Simulation summary

compound  case  method  remark  calculated lowest direct band-gap energy E$_{dir}$ [eV]
GeBiSbSe$_4$  nanosheet  DFT-PBEsol  doubtful: the gap is so narrow that the bands may be crossed or inverted  0.406